| crystal | symmetry | functional | enthalpy of formation [eV/atom] |
|---|---|---|---|
| Al₂TlTeBr₅ | P1̄ | HSEsol | -1.07 |